Calculated properties

Within RPBE-D3//r2SCAN+rVV10, H$_2$O on clean GaP(110) (coverage 0.80 per nm², intact) (remark: the same calculation in r2SCAN+rVV10 missed its lab check) is found to have an adsorption energy (negative if bound) of -0.83 eV. Zn dissolved interstitially in amorphous silicon nitride SiN:H with 20% H (charge +1, Fermi level at mid-gap, mean over cells' lowest sites) was studied in r2SCAN+rVV10 on r2SCAN geometries (remark: not checked against measurements; the glass is a bond-switching model; the guest binds to a flaw of the glass in some cells), where its solution energy (against bulk Zn) equals 1.91 eV and its solution energy (against a free Zn atom) equals 0.22 eV. Within HISS, Rh on Si's site in beta-Si3N4 (P63/m) (net spin 0 μB at charge +1 and 1 μB at charge 0) (remark: this method missed its lab check) is found to have a transition level above valence band (+1/0) of 1.34 eV and a transition level below conduction band (+1/0) of 5.29 eV. Within rev-vdW-DF2, the surface reaction MoO$_2$(CH$_3$)Br* + H* ⟶ MoO$_2$Br* + CH$_4$* on the Mo(321) slab (remark: this method puts whole depositions too far uphill) is found to have a reaction energy (each species adsorbed separately) of 0.18 eV. Within r²SCAN, a $\mathrm{B_{F}}$ center in rutile MgF$_2$ (No. 136) (remark: this charge state isn't settled) is found to have a distance from the B atom to its nearest neighbour, F (charge +2) of 1.48 Å, a displacement of the B atom from the lattice site (charge +2) of 1.65 Å, a distance from the B atom to its nearest neighbour, Mg (charge -1) of 2.17 Å, a displacement of the B atom from the lattice site (charge -1) of 0.52 Å, a distance from the B atom to its nearest neighbour, Mg (charge -2) of 2.21 Å and a displacement of the B atom from the lattice site (charge -2) of 1.24 Å. The reaction O-H* + O-Hf(OMe)3* → (O)2Hf(OMe)2* + MeOH (later ligand exchange; following O-H* + Hf(OMe)4 → O-Hf(OMe)3* + MeOH; the grafted Hf is bonded to one O and two OH of the surface) on amorphous SiO2 with 4.1 OH per nm² (1.45 nm² cell) was studied in r2SCAN+rVV10 (remark: one patch of a glass that a learned potential made), where its Bader charge of the reacting H atom at the transition state equals 0.65 e and its Bader charge of the reacting Hf atom at the transition state equals 2.71 e. Within r2SCAN with semicore states, an O atom (bonded to 1 In and 2 Ga at 1.86 to 2.13 Å) in a-InGaZnO (In:Ga:Zn = 1:3:2) (defect-free, quenched sample 3) (remark: such values missed their lab check; a learned potential made the glass) is found to have a quadrupole coupling C_Q of ¹⁷O of 3.56 MHz. Within ωB97M-V//ωB97X-D3(BJ), the gas-phase dissociative electron attachment e⁻ + BCl2(NSi2H6) → BCl(NSi2H6) + Cl⁻ (remark: not checked against measurements) is found to have a thermochemical threshold energy at 0 K of 1.64 eV. gaseous SO(OH) (name: hydroxooxosulfur) was studied in PBE0-D3(BJ)//ωB97X-D3(BJ) (remark: not checked against measurements), where its vertical ionization energy equals 9.30 eV, its adiabatic ionization energy equals 8.93 eV, its vertical electron affinity equals 0.45 eV, its adiabatic electron affinity equals 0.90 eV and its anion vertical detachment energy equals 1.18 eV. a free-standing (-111) film of 5 cation layers cut from monoclinic (P21/c) ZrO2 (with 2 H2O taken up on each face per 44 Å² cell) was studied in r2SCAN on r2SCAN+rVV10 geometries (remark: not checked against measurements), where its energy relative to the bulk monoclinic (P21/c) phase and free H2O at 0 K equals 56.6 meV per cation. Within B2GP-PLYP-D3(BJ)//ωB97X-D3(BJ), the gas-phase dissociative electron attachment e⁻ + BMe3(AsH3) → BMe2(AsH3) + CH3⁻ (remark: not checked against measurements) is found to have a thermochemical threshold energy at 0 K of 3.96 eV. Within HSE06, F_O in amorphous In-Ga-Zn-O (In:Ga:Zn = 1:4:1) (at an O site originally bonded to Ga at 1.91 Å, Zn at 1.92 Å, In at 2.44 Å, Fermi level at the conduction band minimum, against ½F2 and ½O2) (remark: a learned potential made the glass; not checked against measurements; one site in one model) is found to have a formation energy (charge +1) of -0.91 eV and a formation energy (charge -1) of -0.05 eV. Ta impurity in TiN (No. 225) (rich limits set by the pure elements or spontaneous vacancies, ignoring other compounds) was studied in r²SCAN (remark: not checked against measurements; this route is in doubt), where its equilibrium activation energy of diffusion as an interstitial, from its most stable site (Ti-rich) equals 12.11 eV and its equilibrium activation energy of diffusion as an interstitial, from its most stable site (N-rich) equals 14.32 eV. Within scalar-relativistic PBE0, the isolated neutral In–Ir diatomic system (lowest electronic state found, head-on collision, by centre-of-mass energy) (remark: not checked against measurements) is found to have a distance of closest approach (at 300 eV) of 0.994 Å, a distance of closest approach (at 1000 eV) of 0.748 Å and a distance of closest approach (at 3000 eV) of 0.551 Å. the gas-phase reaction Al(Me-amd)Cl2 → Al(CH3NC(CH3)NCH2)Cl2 + H (Me-amd: N,N'-dimethylacetamidinate) was studied in a collision-limit estimate on PBE0-D3(BJ) with Lindemann falloff (remark: not checked against measurements), where its log10 of an upper bound on the rate constant in s⁻¹ (300 °C, in 100 Pa of N2) equals -15.8. Within r2SCAN+rVV10 with HSE06 band edges, a $\mathrm{Ge_{Se}}$ center in 3R-InSe (on the 3a site with 3 In neighbours at a mean 2.65 Å, with the pure elements as reservoirs) (remark: not checked against measurements) is found to have a formation energy with Fermi level in mid gap of 3.00 eV and a most stable charge with Fermi level in mid gap of -1 e. the surface reaction cyclo[CCCH$_2$CHCHCCHCH](ads) → cyclo[CCCH$_2$CHCCCHCH](ads) + H(ads) on IrAl(110) with mixed Al/Ir termination was studied in r2SCAN+rVV10//rev-vdW-DF2 (remark: the same calculation in rev-vdW-DF2 missed its lab check), where its activation barrier from the adsorbed reactant equals 1.11 eV. Within a collision-limit estimate on CCSD(T)//PBE0-D3(BJ), the gas-phase reaction SiMe(OMe)3 → Si(OMe)3 + Me (remark: not checked against measurements) is found to have a log10 of an upper bound on the high-pressure rate constant in s⁻¹ (200 °C) of -26.5, a log10 of an upper bound on the high-pressure rate constant in s⁻¹ (300 °C) of -18.7 and a log10 of an upper bound on the high-pressure rate constant in s⁻¹ (400 °C) of -13.3. Within scalar-relativistic r2SCAN, the isolated neutral H–Ar diatomic system (lowest electronic state found, relative to the separate atoms) (remark: not checked against measurements) is found to have an interaction energy (1.2 Å apart) of 3.548 eV, an interaction energy (1.3 Å apart) of 2.649 eV, an interaction energy (1.4 Å apart) of 1.979 eV, an interaction energy (1.5 Å apart) of 1.472 eV, an interaction energy (1.6 Å apart) of 1.089 eV and an interaction energy (1.8 Å apart) of 0.587 eV. heavily doped InGaZnO$_4$ (R3m) in which 3.1×10²¹ tantalum atoms per cm³ replace 25% of the indium atoms (crystal with Ga and Zn in separate layers, periodic array of neutral dopants, at the undoped r2SCAN lattice, no spin-orbit coupling) was studied in LAK on r2SCAN geometries (remark: not checked against measurements), where its shift on doping of the lowest level into which the conduction band edge splits (majority spin) equals -0.010 eV, its spectral weight of the lowest level into which the conduction band edge splits (majority spin) equals 89 %, its shift on doping of the second-lowest level into which the conduction band edge splits (majority spin) equals 0.980 eV and its spectral weight of the second-lowest level into which the conduction band edge splits (majority spin) equals 9 %. The reaction NH2N(CH3)2(g) → NH2* + N(CH3)2* (dissociative adsorption; NH2 goes to the N atom and N(CH3)2 to the Ga atom) at two top atoms that surface each other across a trough (bare Ga and bare N) on clean (10-10) surface of GaN (1.32 nm² cell) was studied in r2SCAN+rVV10, where its length of the new N-N bond in the product equals 1.50 Å and its length of the new N-Ga bond in the product equals 1.90 Å. the Ru adatom on the Al-terminated (210) surface of CsCl-type RuAl (ideal cut, lowest-energy termination) was studied in GGA-PBEsol (remark: the same calculation in r2SCAN missed its lab check on pure metals' adatoms; its lowest form is Ru on Al's site plus Al adatom; a lower path may exist; uses lower magnetic states in which it wasn't relaxed), where its migration barrier (across [001]) equals 2.35 eV, its activation energy of diffusion, formation plus migration (across [001], stoichiometric crystal at 300 °C) equals 3.53 eV and its migration barrier counted from the lowest metastable state on its path (across [001]) equals 2.00 eV. Within dielectric-dependent range-separated hybrid r2SCAN, single Sb adatom on a freestanding 1T-HfSe$_2$ monolayer (remark: such values missed their lab check) is found to have a transition level above valence band (+2/+1) of 0.60 eV, a transition level below conduction band (+2/+1) of 1.46 eV, a transition level relative to the vacuum level (+2/+1) of -5.90 eV, a transition level above valence band (+1/0) of 1.15 eV, a transition level below conduction band (+1/0) of 0.91 eV and a transition level relative to the vacuum level (+1/0) of -5.34 eV. Within PBEsol + Boltzmann transport with electron-phonon scattering, hexagonal close-packed Sr (remark: may not be converged) is found to have a phonon-limited resistivity at 295 K (along a) of 27.2 μΩ cm, a phonon-limited resistivity at 295 K (along c) of 27.3 μΩ cm, a phonon-limited resistivity at 295 K (from the conductivity's mean over directions) of 27.2 μΩ cm and an electron mean free path at 295 K, as ρλ over the phonon-limited resistivity of 13.0 nm. the isolated neutral Sc–Ga diatomic system (lowest electronic state found, head-on collision, by centre-of-mass energy) was studied in scalar-relativistic CCSD(T) (remark: not checked against measurements), where its distance of closest approach (at 1 eV) equals 2.069 Å, its distance of closest approach (at 3 eV) equals 1.869 Å, its distance of closest approach (at 10 eV) equals 1.564 Å, its distance of closest approach (at 30 eV) equals 1.284 Å, its distance of closest approach (at 100 eV) equals 0.996 Å and its distance of closest approach (at 300 eV) equals 0.740 Å. Within ωB97M-V//PBE0-D3(BJ), the gas-phase reaction BiH2(NiPr2) → BiH3 + iPrN=CMe2 (remark: not checked against measurements) is found to have an activation enthalpy at 298 K (one step) of 233.4 kJ/mol, a Gibbs energy of activation at 298 K and 1 bar (one step) of 234 kJ/mol, a Gibbs energy of activation at 500 K and 1 bar (one step) of 233 kJ/mol and a Gibbs energy of activation at 700 K and 1 bar (one step) of 233 kJ/mol. Within ωB97M-V/SMD//B3LYP-D4, the second intermediate in the aqueous cleavage of the Si-N bond of Si(NHSiH3)3-NH2 (a cluster model of silicon nitride) by HF with HCl (3 further explicit waters, etchant at 1 mol/L, its parts already together, associative path; at this point: adduct) is found to have a Si-N Wiberg bond order (bond to the leaving group) of 0.47, an intrinsic atomic orbital charge on the central Si of 1.76 e, an intrinsic atomic orbital charge on the leaving N of -0.77 e and a Si-F Wiberg bond order (new bond) of 0.45. Within transition-state theory on optB88-vdW//r2SCAN+rVV10, the reaction [C6H5O]* + MoO2Cl2 → Cl* + [C6H5O]MoO2Cl at a full inhibitor layer of phenol (bound by phenol + OH* → C6H5O* + H2O; 3.6 per nm²) on amorphous Al$_2$O$_3$ surface with an OH density of 7.2 nm⁻² (1.11 nm² cell, gas at 10 Pa) (remark: not checked against measurements; from a constrained structure, not a true saddle; one patch of a glass that a learned potential made; the products lie above the transition state; the slab has a lower form; with estimated vibrations) is found to have a Arrhenius activation energy of the reaction from the adsorbed state (400 °C) of 0.67 eV, a log10 of the rate constant of the reaction from the adsorbed state in s⁻¹ (400 °C) of 6.4 and a log10 of the reaction probability per collision (400 °C) of -6.0. Within a collision-limit estimate on r2SCAN-D4//PBE0-D3(BJ) with Lindemann falloff, the gas-phase reaction CH3C(CH2)CCH → CH2CCCH + CH3 (remark: not checked against measurements) is found to have a log10 of an upper bound on the rate constant in s⁻¹ (300 °C, in 100 Pa of N2) of -11.0. dissociation of adsorbed SiH$_2$I into SiHI* and H* on Si-terminated Mo$_3$Si(110) was studied in optB88-vdW//rev-vdW-DF2 (remark: the same calculation in rev-vdW-DF2 missed its lab check), where its activation barrier from the adsorbed reactant equals 0.36 eV. Within r2SCAN+rVV10, the ligand transfer F* + AlCl(CH3)2 → CH3* + AlFCl(CH3), which hands CH3 to a top Ga atom (originally bonded to 5 F) on fivefold site of GaF$_3$(01-12) (2.01 nm² cell) is found to have a length of the new C-Ga bond in the product of 1.94 Å. Within r2SCAN+rVV10, La in place of Hf at the 180° domain wall on (010) in polar orthorhombic (Pca21) HfO2 (with the tetragonal pattern reversed and the polar layers in register, which is locally Pbca, charge -1, defect at (0, 0, 0) of the non-polar parent's cell, one defect per 106 Å² of wall, wall moving with oxygen crossing the cation plane) (remark: not checked against measurements; uncorrected for its images' field, which can attract the wall) is found to have a barrier for the wall to step through the defect (easier direction) of 1.544 eV, a barrier for the wall to step through the defect (harder direction) of 1.656 eV, a highest overall climb for the wall to pass the defect (easier direction) of 1.698 eV and a highest overall climb for the wall to pass the defect (harder direction) of 1.786 eV.